Mg4Se3Te (Cm, No. 8), +1% uniaxial deformation along [010], cell otherwise fixed by DFT (r2SCAN) -> low-frequency dielectric constant 7.1
Cu2HfRb2S4 (C222, No. 21), -1.5% axial strain in the [001] direction by HSEsol (remark: doubtful: the k-points may have missed a band edge, or a crossing of bands) -> calculated band gap 3.18 eV
AlH6NaSr (F-43m, No. 216), +4.5% [001]/[110] shear strain by hybrid DFT (HSE06) -> calculated lowest direct bandgap 3.617 eV, strain energy 1.816 meV per atom, shearing stress 1.141 GPa
BLiO4Sn (I-4, No. 82) by optPBE-vdW -> E_f -2.14 eV atom⁻¹
As2F2O6Zr (P-3m1, No. 164), at a pressure of 8 GPa by r2SCAN0 -> calculated band gap 6.84 eV
BiInO2Y6 (Fm-3m, No. 225), +0.5% axial strain in the [110] direction by DFT-PBEsol -> atomic volume 21.3 Å³/atom
GePb3SSe3 (Cm, No. 8), at the lattice parameters of Pb3SnSSe3 by hybrid DFT (HSE06) -> calculated lowest direct bandgap 1.090 eV
AgCaSbSr (F-43m, No. 216) by MACE-MPA-0 (machine-learned potential) (remark: without LO-TO splitting) -> highest Γ-point phonon frequency 136 1/cm
W3MoCo2 (Fmm2) by PET-OMat-S (machine-learned potential) -> shear modulus (VRH average) 109.1 GPa, Young's modulus (Voigt–Reuss–Hill average) 287.8 GPa, Poisson's ratio νH in the Hill approximation 0.319, longitudinal sound velocity vl (polycrystalline) 5.237 km s⁻¹, transverse wave speed cT in a polycrystalline solid 2.698 km s⁻¹, θD from elastic constants 372.0 K
GaB2NAs2 (P3m1) by rSCAN -> atomic volume 13.1 Å³/atom
CGe3PbSi3 (Amm2, No. 38), biaxially strained by +2.25% in the (010) plane, cell otherwise fixed by TPSS -> N(E) within ~0.2 eV of EF 0.265 states/eV per atom
MgTe5Zn4 (I-4, No. 82) by DFT-PBEsol -> atomic volume 28.9 Å³/atom
BiNb4O16Sb3 (P1, No. 1) by hybrid DFT (HSE06) (remark: doubtful: the cell isn't fully relaxed) -> calculated band gap 3.59 eV
SiH3I (Pmn21), at 3 GPa by HSE06+D3 -> calculated band gap 3.68 eV
AgIn2Pt (P4/mmm, No. 123) by r2SCAN+SOC -> N(E) within ~0.2 eV of EF 0.277 states/eV per atom
Pt2S7TeTi2 (Cm, No. 8) by MACE-MPA-0+D3(BJ) (machine-learned potential) -> shear modulus (VRH average) 19.39 GPa, Young's modulus (Voigt–Reuss–Hill average) 51.86 GPa, frequency of the highest optical mode at Γ in the computed cell 393.2 1/cm, Poisson's ratio νH in the Hill approximation 0.337, longitudinal sound velocity vl (polycrystalline) 3.652 km s⁻¹, transverse wave speed cT in a polycrystalline solid 1.810 km s⁻¹